Calculated properties

| compound | space group | case | method | remark | result |
|---|---|---|---|---|---|
| Zr₃Sc₃Ru₂Pt₄ | I4/mmm | - | DFT (PBEsol) | - | cell volume per atom 17.3 Å³/atom |
| Cu₃In₂GaO₆ | C2/m | - | PET-OMat-S (machine-learned potential) | without LO-TO splitting | maximum zone-center phonon frequency (no LO-TO splitting) 647 1/cm |
| MgSi2 | R-3m | - | SevenNet-0 (machine-learned potential) | - | cell volume per atom 19.4 Å³/atom |
| wurtzite InN | P63mc | +3% shear strain between [1-100] and [0001] | DFT (PBEsol) | - | elastic strain energy 2.043 meV per atom; shear stress component 1.428 GPa |